Relaxed structures from a DFT study of interstitial Cu near the interface of amorphous Al2O3 on amorphous InGaZn4O7

They can include metastable forms and reference structures, such as a clean host or a free molecule. Learned potentials proposed many of the starting structures, and made any amorphous part.

A periodic cell (Al52CuGa11In11O155Zn44, charge +2, net moment 1 μB), relaxed in HSE06:
274
Lattice="11 0 0 0 11 0 0 0 25.5228" pbc="T T T"
Al 3.632 1.354 0.014
Zn 3.567 4.388 0.039
Zn 0.571 1.356 0.15
O 5.519 3.891 0.165
O 8.568 7.757 0.179
Al 10.695 4.594 0.338
Zn 2.255 6.97 0.355
Zn 10.525 7.906 0.423
Zn 5.105 8.654 0.379
Ga 6.663 0.504 0.496
O 7.015 9.735 0.574
In 7.583 5.836 0.662
O 3.214 8.842 0.77
Zn 8.632 2.327 1.385
O 3 5.61 1.426
O 6.031 7.21 1.428
O 3.96 1.878 1.676
O 10.447 1.582 1.802
O 6.886 1.383 2.093
O 7.779 4.008 2.053
O 10.863 4.485 2.13
O 0.883 7.604 2.097
In 7.756 8.459 2.107
In 5.731 3.205 2.233
Zn 4.467 6.536 2.356
Zn 1.366 5.706 2.562
O 8.704 6.62 2.587
Zn 2.373 8.901 2.588
Zn 10.7 10.908 2.721
O 9.547 9.373 2.934
Ga 3.073 0.976 3.024
O 1.687 10.7 3.008
Zn 0.346 2.796 3.152
O 4.891 4.884 3.277
Zn 10.483 7.692 3.503
In 8.964 4.827 3.621
O 3.802 7.921 3.612
O 6.972 9.6 3.626
O 4.409 0.013 3.828
Zn 6.325 0.65 3.821
O 2.188 2.444 3.808
O 5.521 2.545 4.34
O 1.957 5.463 4.444
Zn 5.283 8.981 4.385
In 3.467 3.877 4.581
Ga 8.666 10.025 4.572
O 10.294 0.183 4.742
O 10.22 3.4 4.701
Zn 5.792 5.721 4.78
O 0.946 8.417 4.845
O 9.975 6.332 5.045
Zn 2.607 7.305 5.047
Zn 1.077 10.382 5.022
O 7.689 0.447 5.316
O 7.601 5.012 5.268
O 6.377 7.373 5.497
Zn 4.278 0.488 5.705
In 0.388 4.859 5.749
Zn 9.428 1.589 5.848
O 8.938 8.661 5.794
Ga 8.152 6.88 5.87
O 4.653 4.66 6.05
In 6.447 3.239 6.133
O 2.4 0.241 6.168
O 5.093 9.734 6.19
In 10.776 7.98 6.554
O 1.78 3.627 6.716
O 3.232 7.702 6.839
Zn 6.662 10.79 6.856
O 5.393 1.466 7.006
Zn 1.529 1.707 6.974
O 8.18 2.445 7.11
Zn 5.265 8.043 7.09
Zn 2.787 9.599 7.338
O 0.535 6.196 7.458
O 10.714 1.487 7.561
O 0.802 9.372 7.616
O 8.697 6.896 7.717
Zn 4.675 5.112 7.935
O 6.245 4.027 8.174
Zn 2.281 6.853 8.272
Zn 4.213 1.222 8.525
Zn 9.681 2.853 8.459
O 5.639 6.763 8.457
O 6.911 9.818 8.485
Zn 0.047 10.842 8.547
Ga 1.962 3.883 8.556
Zn 6.948 2.295 8.699
Zn 7.332 5.617 8.679
O 3.834 10.33 8.828
O 2.565 2.167 8.906
Zn 10.288 5.755 9.02
O 3.133 5.174 9.114
In 8.317 8.472 9.105
O 8.817 4.464 9.235
O 0.443 4.082 9.526
O 9.558 10.072 9.681
O 5.671 1.401 9.902
O 2.266 7.732 9.95
Zn 5.691 10.271 9.993
O 8.588 2.005 10.059
O 1.179 0.022 10.2
Zn 5.568 7.233 10.318
O 7.544 7.086 10.429
O 10.351 7.098 10.452
In 2.828 9.646 10.533
Ga 8.508 0.291 10.663
Ga 8.411 3.697 10.924
In 2.163 1.74 10.969
O 4.738 8.848 11.049
Zn 3.447 5.14 11.178
Ga 1.017 7.257 11.178
Zn 10.881 10.042 11.257
O 7.137 10.374 11.346
Ga 5.396 2.448 11.369
O 6.636 3.822 11.364
O 3.713 3.21 11.508
Zn 0.401 4.38 11.502
O 3.463 0.29 11.741
O 9.55 4.81 11.826
O 4.922 6.177 11.907
Zn 8.873 6.856 11.865
O 0.611 2.535 12.126
O 1.719 5.783 12.139
O 1.01 8.813 12.14
O 9.599 0.155 12.214
Zn 6.356 5.214 12.745
Zn 4.748 8.024 12.751
Ga 10.138 1.719 13.018
Zn 7.871 9.874 13.025
O 5.602 1.587 13.109
O 8.532 2.647 13.107
Al 4.045 0.571 13.352
O 8.948 8.323 13.368
O 7.92 6.008 13.59
Zn 9.232 4.621 13.761
Zn 10.855 8.6 13.786
O 3.256 7.517 14.045
O 3.058 1.722 14.122
Zn 4.264 3.239 14.062
Al 2.056 6.098 14.069
Ga 7.064 2.283 14.171
Zn 1.434 2.76 14.177
O 6.165 8.3 14.174
O 6.163 3.972 14.339
O 2.778 4.483 14.312
O 4.188 10.078 14.306
O 0.478 6.879 14.405
O 0.016 1.335 14.51
O 10.82 4.043 14.496
Al 7.808 7.406 14.738
O 7.17 10.685 14.651
O 1.198 9.754 14.751
Al 2.794 9.055 14.921
Cu 4.997 7.072 15.136
Al 5.71 9.864 15.303
Al 0.31 0.038 15.587
O 7.776 1.879 15.856
Al 5.997 4.703 16.044
O 6.63 6.483 15.954
O 9.676 10.381 15.971
Al 8.098 0.165 16.072
O 4.393 5.623 16.123
O 8.95 7.744 16.062
O 4.595 3.221 16.166
Al 10.885 3.901 16.212
Al 2.989 4.348 16.209
O 1.994 6.005 16.186
Al 0.383 6.75 16.167
O 1.554 3.219 16.324
O 3.178 8.621 16.548
O 5.336 0.222 16.585
O 6.217 8.928 16.725
O 10.306 5.513 16.786
O 7.535 4.29 16.901
Al 9.741 8.942 17.026
O 0.892 0.538 17.082
O 0.393 8.277 17.085
Al 4.865 1.814 17.193
O 9.878 2.995 17.26
Al 8.025 2.639 17.526
Al 1.628 1.969 17.601
Al 8.731 5.409 17.624
Al 3.441 6.33 17.577
Al 6.405 7.503 17.817
Al 1.986 8.741 17.837
O 7.716 10.935 17.785
O 3.303 1.539 17.992
O 3.127 4.616 18.027
Al 6.051 10.254 18.025
O 6.22 2.463 18.203
O 5.022 6.552 18.45
O 7.758 6.586 18.501
O 2.428 7.255 18.644
O 9.525 9.449 18.706
O 2.249 10.076 18.904
O 8.829 1.889 19.035
O 1.099 2.92 18.982
Al 10.22 3.077 19.145
O 5.976 8.824 19.113
O 9.162 4.575 19.171
Al 8.955 0.135 19.26
Al 3.361 0.377 19.33
O 5.13 0.194 19.352
Al 2.53 4.144 19.613
Al 5.775 3.111 19.766
O 6.461 4.714 20.084
O 1.134 5.313 20.068
Al 5.194 5.94 20.108
Al 10.019 8.527 20.102
O 3.982 3.064 20.166
Al 8.147 5.643 20.186
O 0.741 8.425 20.197
O 10.692 0.272 20.294
Al 2.007 6.989 20.355
O 9.268 7.043 20.453
Al 1.194 10.166 20.47
O 3.576 5.558 20.64
Al 5.05 8.64 20.606
O 7.791 10.814 20.584
O 2.461 0.444 20.846
Al 6.152 0.349 20.919
O 10.519 3.045 20.973
O 3.326 8.324 20.993
O 5.975 2.082 21.183
O 5.871 7.155 21.206
Al 0.542 4.402 21.432
Al 10.762 1.444 21.697
O 9.545 9.199 21.679
O 5.302 9.994 21.669
Al 4.334 2.608 21.894
O 2.162 3.797 22.015
O 8.382 5.568 22.037
O 1.842 6.64 22.146
Al 9.028 7.313 22.202
Al 8.438 10.498 22.254
O 0.959 10.095 22.398
O 9.252 1.14 22.547
Al 3.283 5.335 22.514
Al 2.362 0.333 22.629
O 3.995 1.14 22.806
O 4.722 4.084 22.832
Al 2.99 8.065 22.761
O 6.851 0.327 22.987
O 1.083 1.639 22.955
O 10.779 4.839 22.976
O 7.637 7.949 23.017
Al 5.985 7.22 23.103
O 4.223 6.82 23.166
O 10.442 7.498 23.281
O 7.561 3.397 23.404
Al 8.956 4.601 23.356
Al 10.628 9.313 23.392
Al 5.077 10.553 23.401
Al 7.904 1.677 23.542
O 3.273 9.839 23.492
Al 0.822 6.362 23.66
Al 1.65 3.287 23.761
O 8.978 9.954 23.918
Al 6.051 4.229 24.012
O 2.283 5.093 24.085
O 5.761 8.868 24.096
O 6.551 5.886 24.225
O 1.942 7.87 24.22
Al 7.711 8.894 24.561
O 3.023 2.743 24.743
Al 2.129 9.57 25.001
O 5.062 0.404 25.092
O 0.406 3.186 25.094
O 9.081 4.746 25.136
O 0.31 9.537 25.103
O 8.021 1.486 25.262
O 0.356 6.158 25.43
O 2.187 0.327 25.468

A periodic cell (Al52CuGa11In11O155Zn44, charge +1), relaxed in HSE06:
274
Lattice="11 0 0 0 11 0 0 0 25.5228" pbc="T T T"
Al 3.634 1.332 0
Zn 3.545 4.345 0.029
Zn 0.576 1.328 0.173
O 5.492 3.827 0.16
O 8.591 7.751 0.187
Al 10.715 4.556 0.321
Zn 2.25 6.973 0.382
Zn 10.543 7.878 0.43
Zn 5.112 8.635 0.396
Ga 6.656 0.488 0.501
O 7.03 9.721 0.571
In 7.611 5.822 0.684
O 3.217 8.833 0.77
Zn 8.623 2.301 1.398
O 3.008 5.585 1.404
O 6.034 7.195 1.431
O 3.937 1.863 1.659
O 10.442 1.553 1.803
O 6.873 1.363 2.097
O 7.769 3.982 2.053
O 10.887 4.454 2.102
O 0.889 7.583 2.085
In 7.762 8.445 2.118
In 5.715 3.188 2.253
Zn 4.47 6.508 2.362
Zn 1.375 5.675 2.557
O 8.684 6.58 2.558
Zn 2.376 8.899 2.603
Zn 10.698 10.893 2.761
O 9.547 9.346 2.95
Ga 3.058 0.963 3.022
O 1.675 10.686 3.013
Zn 0.337 2.78 3.152
O 4.874 4.868 3.298
Zn 10.501 7.679 3.52
In 8.936 4.811 3.637
O 3.803 7.906 3.601
O 6.969 9.587 3.63
O 4.401 0.01 3.813
Zn 6.314 0.642 3.845
O 2.182 2.439 3.789
O 5.536 2.536 4.347
O 1.96 5.46 4.433
Zn 5.292 8.942 4.415
In 3.442 3.854 4.623
Ga 8.649 10.009 4.594
O 10.209 3.396 4.679
O 10.274 0.167 4.761
Zn 5.759 5.715 4.82
O 0.933 8.391 4.842
O 9.959 6.314 5.019
Zn 2.613 7.306 5.055
Zn 1.04 10.347 5.096
O 7.676 0.429 5.348
O 7.579 5.01 5.273
O 6.353 7.369 5.533
Zn 4.247 0.475 5.698
In 0.384 4.839 5.723
O 8.923 8.637 5.798
Zn 9.413 1.552 5.92
Ga 8.126 6.859 5.891
O 4.639 4.64 6.072
O 2.388 0.225 6.174
In 6.437 3.222 6.172
O 5.077 9.744 6.173
In 10.76 7.955 6.567
O 1.791 3.594 6.662
O 3.234 7.729 6.828
Zn 6.615 10.818 6.888
O 5.356 1.466 6.989
Zn 1.51 1.668 7.008
O 8.182 2.464 7.143
Zn 5.295 8.123 7.188
O 0.552 6.169 7.407
Zn 2.761 9.599 7.405
O 0.753 9.426 7.547
O 10.691 1.481 7.583
O 8.705 6.883 7.718
Zn 4.675 5.127 7.956
O 6.248 4.054 8.186
Zn 2.309 6.813 8.229
O 6.749 9.696 8.445
Ga 1.96 3.856 8.511
O 5.588 6.773 8.511
Zn 4.234 1.211 8.552
Zn 9.706 2.865 8.551
Zn 0.014 10.835 8.607
Zn 7.012 2.384 8.789
Zn 7.304 5.632 8.81
O 2.546 2.135 8.859
Zn 10.248 5.732 8.936
O 3.821 10.327 8.883
O 3.107 5.139 9.099
In 8.287 8.511 9.064
O 8.792 4.473 9.347
O 0.402 4.023 9.44
O 9.467 10.118 9.663
O 5.683 1.454 9.905
O 2.389 7.713 9.879
O 8.572 2.051 10.106
Zn 5.668 10.275 10.066
O 1.133 10.987 10.231
O 10.469 7.126 10.259
O 7.516 7.107 10.378
Zn 5.506 7.293 10.367
In 2.817 9.64 10.625
Ga 8.521 0.351 10.782
In 2.119 1.725 10.923
Ga 8.422 3.709 11.106
Ga 1.097 7.265 11.069
Zn 3.452 5.144 11.206
O 4.729 8.866 11.194
Ga 5.385 2.537 11.347
Zn 10.758 9.924 11.303
O 3.677 3.222 11.446
O 6.612 3.93 11.382
Zn 0.372 4.426 11.404
O 7.108 10.441 11.383
O 3.49 0.368 11.712
Zn 8.97 6.963 11.667
O 9.569 4.98 11.86
O 4.922 6.177 11.947
O 1.187 8.829 12.021
O 0.668 2.638 12.116
O 1.689 5.787 12.095
O 9.738 0.329 12.162
O 9.323 8.639 12.607
Zn 6.452 5.342 12.787
O 8.51 2.69 12.93
Zn 4.682 7.915 12.912
Ga 10.166 1.868 13.012
Zn 7.7 9.604 13.01
O 5.616 1.715 13.111
Al 4.094 0.652 13.308
O 7.957 6.267 13.663
Zn 10.917 8.659 13.651
Zn 9.64 5.369 13.809
O 2.984 7.625 13.944
Al 1.964 6.111 14.041
O 3.091 1.745 14.149
Ga 7.127 2.448 14.109
Zn 1.495 2.828 14.096
Zn 4.308 3.278 14.088
O 6.23 8.335 14.129
O 4.199 10.123 14.206
O 2.811 4.519 14.264
O 0.237 6.829 14.275
O 6.199 4.092 14.367
O 10.809 4.069 14.418
O 10.996 1.493 14.543
O 1.102 9.869 14.622
O 7.175 10.621 14.617
Al 2.709 9.211 14.737
Al 7.489 7.347 15
Al 5.695 9.828 15.237
Al 0.282 0.139 15.54
O 7.774 1.88 15.784
Cu 4.342 7.509 15.863
O 8.891 7.917 15.908
Al 8.072 0.161 15.997
O 1.807 5.953 15.999
O 9.688 10.472 15.978
Al 10.84 3.872 16.127
Al 5.944 4.723 16.093
Al 0.245 6.74 16.073
O 4.609 3.237 16.168
Al 2.908 4.426 16.17
O 4.335 5.627 16.241
O 6.678 6.4 16.228
O 1.527 3.239 16.302
O 3.068 8.92 16.407
O 5.335 0.184 16.549
O 10.149 5.504 16.666
O 6.134 8.845 16.698
O 0.928 0.544 17.041
O 7.456 4.198 16.985
O 0.355 8.247 17.013
Al 9.729 8.998 16.964
Al 4.862 1.786 17.138
O 9.869 2.981 17.231
Al 8.011 2.566 17.49
Al 1.65 1.981 17.561
Al 8.66 5.323 17.63
Al 1.966 8.717 17.744
O 7.705 10.874 17.726
Al 3.622 6.141 17.842
Al 6.44 7.406 17.844
O 3.316 1.516 17.972
Al 6.034 10.194 17.974
O 3.033 4.528 18.057
O 6.214 2.347 18.202
O 5.149 6.411 18.626
O 7.826 6.556 18.579
O 2.507 7.25 18.569
O 9.529 9.402 18.683
O 2.214 10.025 18.863
O 8.837 1.828 18.991
O 1.099 2.853 18.993
Al 10.225 3.022 19.109
O 6.002 8.76 19.093
Al 8.945 0.079 19.223
O 9.201 4.526 19.166
O 5.108 0.094 19.327
Al 3.344 0.312 19.272
Al 2.508 4.049 19.679
Al 5.812 3.034 19.751
O 1.146 5.307 20.042
Al 10.028 8.468 20.076
O 4.019 3.022 20.175
O 6.536 4.605 20.154
Al 8.218 5.589 20.203
O 0.755 8.382 20.154
O 10.689 0.235 20.275
Al 5.282 5.823 20.276
Al 2.019 6.977 20.319
Al 1.188 10.132 20.433
O 9.374 6.955 20.493
O 3.604 5.511 20.645
Al 5.082 8.569 20.593
O 7.793 10.767 20.558
O 2.476 0.385 20.808
Al 6.141 0.267 20.862
O 10.504 3.024 20.952
O 3.354 8.266 20.967
O 6.005 1.994 21.163
O 5.921 7.119 21.264
Al 0.501 4.409 21.399
O 9.537 9.152 21.649
Al 10.759 1.421 21.664
O 5.332 9.923 21.664
Al 4.398 2.546 21.886
O 2.131 3.782 21.944
O 8.374 5.544 22.057
O 1.851 6.621 22.124
Al 9.048 7.286 22.215
Al 8.447 10.465 22.235
O 0.97 10.047 22.368
O 9.253 1.113 22.523
Al 3.273 5.296 22.5
Al 2.375 0.287 22.59
Al 3.007 8.023 22.747
O 4.013 1.085 22.776
O 4.738 4.041 22.812
O 1.098 1.601 22.899
O 6.869 0.269 23.002
O 10.768 4.82 22.96
Al 6.002 7.193 23.147
O 7.662 7.911 23.055
O 4.233 6.772 23.16
O 10.464 7.478 23.283
O 7.559 3.356 23.409
Al 8.951 4.569 23.365
Al 10.65 9.284 23.385
Al 5.097 10.511 23.392
Al 7.911 1.633 23.544
O 3.284 9.8 23.469
Al 1.645 3.239 23.713
Al 0.84 6.335 23.653
O 9.008 9.931 23.898
Al 6.05 4.189 24.029
O 2.273 5.038 24.044
O 5.765 8.832 24.107
O 1.969 7.829 24.215
O 6.554 5.844 24.255
Al 7.74 8.885 24.571
O 3.028 2.705 24.692
Al 2.145 9.544 24.988
O 5.062 0.376 25.082
O 0.407 3.142 25.058
O 9.091 4.717 25.138
O 0.331 9.503 25.088
O 8.028 1.455 25.265
O 2.189 0.304 25.441
O 0.372 6.124 25.416

A periodic cell (Al52CuGa11In11O155Zn44, charge +1), relaxed in HSE06:
274
Lattice="11 0 0 0 11 0 0 0 25.5228" pbc="T T T"
Al 3.638 1.355 0.024
Zn 3.593 4.398 0.031
Zn 0.575 1.35 0.173
O 5.541 3.897 0.154
O 8.575 7.765 0.162
Al 10.71 4.594 0.326
Zn 2.26 6.978 0.351
Zn 10.533 7.91 0.408
Zn 5.107 8.642 0.361
Ga 6.659 0.504 0.494
In 7.59 5.83 0.649
O 7.017 9.735 0.567
O 3.218 8.846 0.763
Zn 8.632 2.309 1.397
O 3.016 5.618 1.416
O 6.031 7.206 1.409
O 3.978 1.872 1.681
O 10.446 1.566 1.811
O 7.785 3.991 2.048
O 6.887 1.367 2.099
O 10.887 4.486 2.107
O 0.885 7.608 2.083
In 7.757 8.454 2.103
In 5.739 3.204 2.251
Zn 4.481 6.529 2.366
O 8.685 6.597 2.545
Zn 1.381 5.707 2.558
Zn 2.383 8.902 2.596
Zn 10.698 10.904 2.765
Ga 3.072 0.972 3.027
O 9.543 9.357 2.95
O 1.685 10.695 3.023
Zn 0.344 2.805 3.145
O 4.894 4.883 3.3
Zn 10.5 7.688 3.512
In 8.946 4.832 3.629
O 3.809 7.915 3.612
O 6.967 9.569 3.641
O 4.408 0.017 3.831
Zn 6.321 0.638 3.841
O 2.19 2.45 3.786
O 5.546 2.541 4.351
O 1.966 5.467 4.437
Zn 5.292 8.943 4.443
In 3.454 3.868 4.606
Ga 8.651 9.995 4.599
O 10.218 3.412 4.675
O 10.278 0.16 4.769
Zn 5.763 5.732 4.835
O 0.95 8.402 4.844
O 9.967 6.328 5.025
Zn 2.627 7.308 5.068
Zn 1.067 10.36 5.071
O 7.586 5.022 5.271
O 7.67 0.407 5.357
O 6.356 7.373 5.584
Zn 4.255 0.487 5.709
In 0.391 4.843 5.728
O 8.932 8.637 5.821
Zn 9.409 1.531 5.925
Ga 8.136 6.859 5.911
O 4.637 4.646 6.073
O 2.394 0.226 6.187
In 6.444 3.229 6.164
O 5.041 9.734 6.203
In 10.783 7.969 6.564
O 1.787 3.587 6.68
O 3.252 7.699 6.849
Zn 6.61 10.784 6.891
O 5.374 1.454 7.016
Zn 1.495 1.663 7.009
O 8.183 2.465 7.128
Zn 5.321 8.113 7.241
O 0.546 6.173 7.416
Zn 2.795 9.586 7.397
O 10.685 1.456 7.591
O 0.79 9.395 7.59
O 8.681 6.865 7.747
Zn 4.657 5.111 7.962
O 6.231 4.034 8.181
Zn 2.302 6.801 8.244
O 6.736 9.625 8.433
Zn 9.688 2.857 8.53
Ga 1.951 3.836 8.528
Zn 4.218 1.202 8.556
O 5.568 6.739 8.577
Zn 0.025 10.813 8.619
Zn 6.975 2.354 8.77
Zn 7.287 5.611 8.813
O 2.54 2.121 8.895
Zn 10.223 5.729 8.933
O 3.821 10.316 8.909
O 3.103 5.112 9.135
In 8.295 8.483 9.115
O 8.772 4.461 9.344
O 0.374 4.011 9.417
O 9.471 10.102 9.667
O 5.664 1.418 9.927
O 2.393 7.68 9.906
Zn 5.682 10.266 10.045
O 8.539 2.032 10.065
O 1.134 10.969 10.25
O 10.44 7.107 10.28
O 7.511 7.088 10.443
Zn 5.524 7.259 10.433
In 2.796 9.615 10.631
Ga 8.53 0.35 10.774
In 2.131 1.683 10.961
Ga 8.41 3.666 11.085
Ga 1.076 7.247 11.072
Zn 3.442 5.105 11.227
O 4.74 8.856 11.172
Zn 10.745 9.928 11.348
Ga 5.385 2.476 11.391
O 6.594 3.896 11.372
Zn 0.361 4.378 11.371
O 7.134 10.399 11.367
O 3.685 3.182 11.505
Zn 8.977 6.96 11.735
O 3.444 0.288 11.817
O 9.564 4.917 11.852
O 1.183 8.812 12.025
O 0.701 2.629 12.14
O 1.661 5.745 12.072
O 4.902 6.154 12.117
O 9.737 0.366 12.152
O 9.404 8.657 12.649
Zn 6.554 5.249 12.802
O 8.476 2.619 12.901
Zn 4.798 8.189 12.944
Zn 7.807 9.668 13.027
O 5.596 1.625 13.135
Ga 10.179 1.901 13.067
Al 4.081 0.532 13.406
O 8.013 6.25 13.629
Zn 0.024 8.621 13.68
Zn 9.643 5.249 13.8
O 2.95 7.536 13.862
Al 1.877 6.057 13.999
Ga 7.14 2.329 14.127
Zn 1.53 2.691 14.14
Zn 4.328 3.193 14.127
Cu 4.503 6.045 14.07
O 6.407 8.409 14.111
O 2.734 4.439 14.227
O 0.165 6.71 14.222
O 3.153 1.643 14.3
O 4.245 9.956 14.314
O 0.147 1.251 14.425
O 10.635 3.799 14.416
O 6.251 3.993 14.382
O 7.224 10.739 14.605
O 1.249 9.653 14.84
Al 7.588 7.333 14.984
Al 2.838 8.912 14.956
Al 5.829 9.817 15.271
Al 0.362 0.012 15.567
O 7.843 1.905 15.806
O 1.778 5.994 15.944
O 9.071 7.8 15.873
Al 8.151 0.199 16.013
O 4.353 5.689 15.959
Al 0.145 6.744 16.044
O 9.715 10.406 15.961
Al 10.797 3.806 16.137
Al 2.916 4.437 16.144
Al 5.959 4.735 16.084
O 4.602 3.26 16.186
O 6.76 6.395 16.196
O 1.516 3.239 16.27
O 5.341 0.169 16.56
O 10.132 5.432 16.631
O 3.186 8.377 16.587
O 6.427 8.927 16.692
O 7.44 4.184 17.012
Al 9.737 8.965 16.99
O 0.901 0.545 17.069
Al 4.858 1.79 17.139
O 0.346 8.208 17.067
O 9.877 2.911 17.271
Al 3.518 6.516 17.413
Al 1.632 1.99 17.548
Al 7.995 2.55 17.547
Al 8.619 5.351 17.603
O 7.752 0.024 17.747
Al 6.441 7.457 17.775
Al 1.924 8.654 17.848
O 3.301 1.528 17.946
O 3.076 4.766 17.902
Al 6.106 10.253 17.994
O 6.191 2.36 18.209
O 5.047 6.529 18.394
O 7.802 6.603 18.55
O 2.436 7.202 18.631
O 9.493 9.441 18.678
O 2.244 10.043 18.833
O 1.125 2.958 18.926
O 8.814 1.91 19.099
Al 10.227 3.08 19.124
O 9.198 4.585 19.149
O 5.958 8.808 19.053
O 5.119 0.146 19.328
Al 8.963 0.15 19.256
Al 3.357 0.34 19.26
Al 2.533 4.206 19.473
Al 5.763 3.114 19.728
O 3.965 3.133 20.084
O 6.473 4.71 20.054
O 1.159 5.298 20.069
Al 5.209 5.945 20.064
O 0.747 8.421 20.131
Al 10.02 8.521 20.073
Al 8.188 5.642 20.174
O 10.693 0.259 20.258
Al 2.047 6.964 20.339
Al 1.2 10.153 20.423
O 9.325 7.024 20.466
O 3.589 5.595 20.619
Al 5.053 8.654 20.57
O 7.771 10.808 20.559
O 2.464 0.428 20.785
Al 6.128 0.363 20.887
O 10.569 3.023 20.948
O 3.325 8.344 20.972
O 5.912 2.087 21.147
O 5.874 7.168 21.173
Al 0.604 4.359 21.422
Al 10.77 1.423 21.676
O 9.548 9.204 21.652
O 5.309 9.994 21.655
Al 4.253 2.654 21.839
O 2.227 3.759 22.036
O 8.395 5.563 22.032
O 1.856 6.644 22.133
Al 9.044 7.308 22.195
Al 8.424 10.492 22.229
O 0.965 10.088 22.352
O 9.254 1.132 22.52
Al 3.309 5.346 22.502
Al 2.369 0.33 22.578
Al 2.997 8.078 22.743
O 3.975 1.161 22.759
O 4.736 4.098 22.806
O 1.09 1.625 22.933
O 6.85 0.338 22.97
O 10.813 4.819 22.953
O 7.647 7.953 22.997
O 4.234 6.838 23.146
Al 5.995 7.227 23.075
Al 8.982 4.59 23.338
O 10.457 7.501 23.267
O 7.58 3.391 23.39
Al 10.633 9.319 23.365
Al 5.08 10.572 23.38
Al 7.915 1.67 23.537
O 3.273 9.857 23.476
Al 0.841 6.362 23.645
Al 1.67 3.277 23.767
O 8.978 9.955 23.893
Al 6.064 4.228 23.99
O 2.301 5.099 24.075
O 5.771 8.877 24.08
O 6.556 5.89 24.203
O 1.957 7.877 24.207
Al 7.714 8.897 24.548
O 3.038 2.745 24.752
Al 2.136 9.58 24.994
O 5.066 0.418 25.069
O 0.415 3.175 25.086
O 9.098 4.75 25.116
O 0.316 9.546 25.072
O 8.024 1.479 25.259
O 0.367 6.16 25.41
O 2.194 0.328 25.495
